DFT results

At the r²SCAN ΔSCF on r²SCAN+rVV10 geometries level, a Zr atom (bonded to 4 O, and to 3 O of the surface) of intact adsorbed Zr(OMe)4 on hydroxylated α-Al2O3(0001), with 15.3 bridging OH per nm² (coverage 0.73 per nm²) (remark: its lab check passed, but had no case like this; its calibration, in a metal, may not carry over; less sure for a transition metal in a compound) shows a Zr 3d5/2 core ionization energy (relative to the vacuum level of the surface with no adsorbate, calibrated using one experimental peak) of 185.50 eV. At the PBEsol ΔSCF on r²SCAN+rVV10 geometries level, a surface Zr atom (bonded to 5 O, and to O of the adsorbate; 1.0 Å below the adsorbate-free surface's top heavy atom) beside intact adsorbed acetone on bare monoclinic ZrO2(-111) (coverage 0.75 per nm²) (remark: its lab check passed, but had no case like this; its calibration, in a metal, may not carry over; a bond of the surface opens; less sure for a transition metal in a compound) shows a Zr 3d5/2 core ionization energy (relative to the vacuum level of the surface with no adsorbate, calibrated using one experimental peak) of 186.16 eV. At the HSE06 ΔSCF on r²SCAN+rVV10 geometries level, a Zr atom (bonded to 4 N, and to 3 N of the surface) of intact adsorbed Zr(NMe2)4 on clean β-Si₃N₄(0001) surface (adsorbed at a surface density of 0.67 × 10¹⁴ per cm²) (remark: its lab check passed, but had no case like this; the surface is metastable, as it has a lower form; partly dissociated, with a bond stretched by over 18%; its calibration, in a metal, may not carry over; less sure for a transition metal in a compound) shows a Zr 3d5/2 core ionization energy (relative to the vacuum level of the surface with no adsorbate, calibrated using one experimental peak) of 187.13 eV.